ZrCo6Si4Ge2 (#156) was studied in WC, where its energy relative to the composition-weighted average of ZrCo6Ge6 and ZrCo6Si6 in their P6/mmm forms equals -4.025 meV atom⁻¹.